| Formula | Space group | System | Method | Remark | Result |
|---|---|---|---|---|---|
| Al₃YN₄ | Cm | Y-site Sb (Sb(Y)), ordered alloy, chemical potentials referenced to the elemental phases | r2SCAN with HSE06 band edges | not checked against measurements | formation energy (EF = Eg/2) 3.43 eV; ground-state defect charge for EF − EV = Eg/2 2 e |
| wurtzite zinc monoxide | - | O self-interstitial (Oᵢ), charge +1, spin 1/2, about C1 symmetry, nucleus: O with 4 Zn at 1.93 to 1.98 Å, 2.86 Å from the atom with the most spin | DD-PBE0 on HSE06 geometries | - | isotropic hyperfine interaction with the oxygen-17 nucleus -5.38 MHz; ¹⁷O anisotropic HFCC A_aniso (A∥ = A_iso + 2A_aniso) -3.63 MHz; eQV_zz/h at the ¹⁷O nucleus -0.95 MHz; spin density integrated over the atom's Voronoi cell 0.020 electrons |
| pseudomorphic titanium on tantalum (110) | - | - | r2SCAN+rVV10 | this method missed its lab check on wetting | ΔEf (ML 1) per atom vs. unstrained bulk metal, negative for wetting -0.34 eV; per-atom energy of added monolayer 2 with the unstrained bulk metal as zero 0.08 eV; per-atom energy of added monolayer 3 with the unstrained bulk metal as zero 0.06 eV; change in surface energy on adding the first monolayer, relative to the bulk metal -0.71 J/m^2; energy released per atom on forming the first monolayer from free gas-phase atoms (positive if exothermic) 5.22 eV; subsurface burial energy of the first monolayer, per atom (negative if burial is favored) 0.49 eV |
| clean Mo(110) surface | - | inhibitor layer of benzaldehyde (bound by benzaldehyde → C7H5O* + ½ H2), cell footprint 1.54 nm² | r2SCAN+rVV10 | this method missed its lab check on layers' densities and losses | number of molecules per unit area at saturation (until sites run out or further molecules gain over 2.0 eV less than the first) 2.0 molecules per nm² |
| coincidence interface of Cu(111) with O-terminated α-quartz SiO2(0001) | - | 4:1 lattice match, 0° rotation, strains of 2.8% and 2.8% in SiO₂ | r2SCAN | not checked against measurements; an idealized interface; the bare oxygen-rich face may have a lower form; the clean interface may be only metastable | W_sep for cleavage within the Cu, interfacial Cu layer left on the interface 3.17 J/m^2 |
| amorphous indium gallium zinc oxide with an atomic ratio of In:Ga:Zn = 1:1:2 | - | O atom (bonded to 1 In, 1 Ga and 1 Zn; 2.97 Å from the defect) at an O vacancy holding one H (charge +1; as H on metal; the missing O was bonded to 1 In, 1 Ga and 2 Zn; nearest metals Zn at 1.9 Å, Zn at 1.9 Å, In at 2.3 Å, Ga at 2.9 Å and Ga at 3.6 Å) | HSE06 on r2SCAN geometries | such values missed their lab check; a learned potential made the glass | ¹⁷O C_Q 4.38 MHz |
| reaction RuH2(PF3)4(g) + 18 Al(CH3CH(CH2)CH3)3(g) → RuAl6(s) + 12 Al(CH3CH(CH2)CH3)2F(g) + 8 CH3CH(CH3)CH3(g) + 22 CH3C(CH2)CH3(g) + 2 H2(g) + 4 PH3(g) | - | - | RPBE//rev-vdW-DF2 | this method missed its lab check, putting depositions too far uphill | ZPE-uncorrected reaction energy (electronic energies only) -9.93 eV; free energy change of the reaction at 200 °C, 1 bar of each gas -34.77 eV; free energy change of the reaction at 300 °C, 1 bar of each gas -39.44 eV; free energy change of the reaction at 400 °C, 1 bar of each gas -44.06 eV |
| ferroelectric orthorhombic zirconium(IV) oxide | - | O-site N (N(O)), substitutional 4a site bonded to 3 Zr and 1 O, mean bond length at the site 2.23 Å, atoms exchanged with the pure elemental phases | HSE06 | an unsure finite-size correction; not checked against measurements | formation energy E_f of the defect with charge +5 for a Fermi level at the top of the valence band -1.72 eV |
| AsH3 adsorbed on bare Pt(111) | - | coverage 0.94 per nm², intact | vdW-DF2 | at best metastable, as a reacted form is lower in r2SCAN+rVV10 | shortest As(adsorbate)-Pt(surface) bond length 2.44 Å |
| Si2N2O | Cmc21 | vacancy of Si, charge -3, spin 1/2, about C1 symmetry, nucleus: Si with 2 O at 1.67 Å and 2 N at 1.67 to 1.74 Å, part of the defect, 1.67 Å from the atom with the most spin | HSE06 | - | spin density integrated over the atom's Voronoi cell 0.010 electrons; s-orbital spin population in the atom's PAW sphere -0.003 electrons; l = 1 component of the spin population in the atom's PAW sphere -0.002 electrons; integrated d spin density inside the atomic PAW sphere 0.008 electrons |
| a-SiO₂ slab with 4.1 surface OH per nm² | - | reaction [C4H9O3P]H* + RuCp2 → [C4H9O3P]Ru(C5H5)* + CpH (RuCp2 = bis(cyclopentadienyl)ruthenium) at a full inhibitor layer of butylphosphonic acid (bound by BuPO3H2 + OH* → PC4H10O3* + H2O; 3.4 per nm²), in-plane cell area 1.45 nm², pressure of the gas 10 Pa | transition-state theory on r2SCAN+rVV10 | not checked against measurements; one patch of a glass that a learned potential made; the slab has a lower form; with estimated vibrations | lg(r_net / s⁻¹) per site, competing pathways excluded, T = 150 °C -22.8; lg(r_net / s⁻¹) per site, competing pathways excluded, T = 250 °C -18.6; lg(r_net / s⁻¹) per site, competing pathways excluded, T = 350 °C -15.7 |
| amorphous In-Zn-O with In:Zn = 1:1 | - | Zn atom (neighbours O at 1.98, 2.00, 2.01, 2.08 and 2.47 Å; H at 1.70 Å; nearest metal Zn at 2.89 Å; 1.7 Å from the defect) at interstitial H (charge 0; as H on metal; nearest metals Zn at 1.7 Å, In at 2.1 Å, In at 2.4 Å, In at 3.0 Å and In at 3.3 Å) | HSE06 on r2SCAN geometries | a learned potential made the glass; the structure isn't a minimum in HSE06; this form is never the stable one in HSE06 | s-orbital spin population in the atom's PAW sphere -0.016 electrons; p contribution to the atom's net spin in its projector augmented-wave (PAW) sphere -0.008 electrons; on-site d spin population (PAW sphere) 0.094 electrons |
| gaseous InMeF2 | - | name: difluoro(methyl)indium | ωB97X-D3(BJ) | - | In Hirshfeld charge 0.81 e; total Hirshfeld charge of the methyl group -0.07 e; Hirshfeld partial charge on each fluorine atom -0.37 e |
| gaseous Se(SiH3)2⁺ | - | doublet, cation of: bis(silyl)selenium | ωB97X-D3(BJ) | - | energy of zero-point vibrations 1.398 eV |
| reaction BiBr₃(g) + e⁻ → BiBr₂(g) + Br⁻(g) | - | - | ωB97M-V//ωB97X-D3(BJ) | not checked against measurements | thermodynamic threshold energy at 0 K -0.80 eV |
| gaseous InMe(NH2)2⁻ | - | doublet, anion of: diamido(methyl)indium | ωB97X-D3(BJ) | - | distance between In and C 2.215 Å; center–ligand internuclear distance R(In–N) 2.143 Å; smallest C–In–N bond angle 107 °; ∠(C–In–N)_max 111 °; N–In–N valence angle 103 ° |
| 2H-molybdenum(IV) telluride | P6₃/mmc | Mo-site Re (Re(Mo)) | DD-RSH-CAM | - | highest stable charge state 1 e; minimum stable charge q_min -1 e |
| Ag adatom on free-standing 1H-WSe₂ monolayer with a WSe_6 vacancy, one W removed with all six nearest Se | - | - | HSE06+rVV10 on r2SCAN+rVV10 geometries | the same calculation in r2SCAN+rVV10 missed its lab check; the empty opening is metastable | −ΔE_ads at the most stable site, relative to the free atom 4.33 eV; energy change from an adatom on the pristine sheet to the most stable site -3.72 eV |
| the gas-phase reaction Ir(acac)(CO)2 → Ir(CO)2 + acac | - | acac: acetylacetonato | PBE0-D3(BJ) | - | Ir-O internuclear distance to the outgoing ligand in the undissociated reactant 2.024 Å; total Mayer-Wiberg bond order to the leaving ligand 0.68; net Bader charge on the leaving group in the reactant -0.58 e; vertical electronic dissociation energy (unrelaxed fragments) 595 kJ mol⁻¹ |
| a shorted capacitor of polar (Pca21) ZrO2 (001) between Zr-ended ZrN(111) electrodes | - | 8 cation planes thick, rock-salt ZrN strained to fit the film, abrupt single-domain model, polarization counted from cubic fluorite | TASK on r2SCAN+rVV10 geometries | the same calculation in HSE06 missed its lab check; the electrode is strained by up to 6.2%; a band edge is near the Fermi level in r2SCAN+rVV10, so carriers may spill into the film | φBn at the interface where P points from the electrode into the film 0.84 eV; electron Schottky barrier height with polarization pointing toward the interface 0.22 eV; p-type SBH (polarization away from the interface) 4.28 eV; p-type Schottky barrier with polarisation pointing towards the interface 4.90 eV |
| Al(acac)(CH3)2 adsorbed on Ru(10-11) | - | acac: acetylacetonate | detailed balance with unit sticking on rev-vdW-DF2 | this method missed its lab check on binding energies | desorption rate constant at 200 °C, log10(k/s⁻¹) -11.7; desorption rate constant at 300 °C, log10(k/s⁻¹) -5.9; desorption rate constant at 400 °C, log10(k/s⁻¹) -1.9 |
| vacuum-separated HfO₂ (011) slab containing 8 cation planes and constructed from the nonpolar orthorhombic structure (space group Pbcn) | - | indexed with a = 4.9 Å, b = 5.7 Å, c = 5.2 Å, no adsorbates | one-shot HSE06 on r2SCAN+rVV10 orbitals and geometries | not checked against measurements; the k-mesh can miss a band edge | VBM depth below the mean vacuum level of the two faces 8.23 eV; mean electron affinity of the two faces 2.29 eV; calculated electronic band gap (counting any surface states) 5.94 eV |
| CsCl-type IrAl(110) with one adsorbed Ir atom per cell | - | 101 Å² surface cell | PBEsol + Boltzmann transport | the same calculation in r2SCAN missed its lab check on pure metals; a wider cell would probably scatter more | 1 − p, with p the Fuchs specularity parameter (0 for specular reflection) 0.298; resistivity size-effect coefficient per surface, Δρ × t, thick-film limit, average over current directions 12.16 μΩ cm nm; (ρ − ρ_bulk)·d per surface of a thick film, current parallel to [001] 5.21 μΩ cm nm; (ρ − ρ_bulk)·d per surface of a thick film, current parallel to [11̄0] 18.90 μΩ cm nm; diffuse surface scattering cross section per defect 6.7 Å²; Δ(ρt)/nd with nd in nm⁻² (clean surface as reference) 2.73 μΩ cm nm |
| O* on clean rutile TiO₂(110) | - | areal density of adsorbates: 0.87 nm⁻² | RPBE-D3//r2SCAN+rVV10 | not checked against measurements; depends on the slab's thickness | adsorbate binding energy Eb (more negative = stronger binding) -1.74 eV; adsorption energy relative to ½ O₂ 1.16 eV |